According to r²SCAN+rVV10, amorphous Al2O3–Sc2O3 (83 mol% Al2O3, 17 mol% Sc2O3) (remark: a learned potential made the glass) has a density of 3.294 g/cm³, a Young's modulus of 160 GPa, a mean coordination of the cations of 4.83, a mean bond length of 1.874 Å and a formation energy of -3.33 eV/atom. At the r²SCAN+rVV10 level, amorphous Ta2O5–ZrO2 (70.9 mol% Ta2O5, 29.1 mol% ZrO2) (remark: a learned potential made the glass) shows a density of 7.259 g/cm³, a Young's modulus of 95.2 GPa, a mean coordination of the cations of 5.78, a mean bond length of 1.986 Å and a formation energy of -3.11 eV/atom. At the r2SCAN level, amorphous Ti46Ta15Zr15P24 (at.%) (remark: a learned potential made the glass) shows a density of 6.885 g/cm³, a mean coordination of 11.9, a mean bond length of 2.901 Å and a formation energy of -0.611 eV/atom. According to r²SCAN+rVV10, amorphous Al2O3–BaO (33.3 mol% Al2O3, 66.7 mol% BaO) (remark: a learned potential made the glass) has a density of 4.454 g/cm³, a Young's modulus of 57.4 GPa, a mean coordination of the cations of 5.42, a mean bond length of 2.405 Å and a formation energy of -3.18 eV/atom. According to r²SCAN+rVV10, amorphous Ge31Sb19Te28Se22 (at.%) (remark: a learned potential made the glass) has a density of 5.358 g/cm³, a Young's modulus of 25.9 GPa, a mean coordination of 2.85, a mean bond length of 2.662 Å and a formation energy of -0.0291 eV/atom. At the r²SCAN+rVV10 level, amorphous In2O3–SiO2 (69.5 mol% In2O3, 30.5 mol% SiO2) (remark: a learned potential made the glass) shows a density of 6.080 g/cm³, a Young's modulus of 92.9 GPa, a mean coordination of the cations of 5.33, a mean bond length of 2.089 Å and a formation energy of -2.02 eV/atom. According to r2SCAN, amorphous Fe87P13 (at.%) (remark: a learned potential made the glass) has a density of 7.274 g/cm³, a mean coordination of 12.4, a mean bond length of 2.579 Å and a formation energy of -0.0279 eV/atom. According to a learned potential, amorphous Ga12Ge11.5As24Se52.5 (at.%) has a density of 4.426 g/cm³, a number density of 35.00 atoms/nm³ and a mean coordination of 2.819.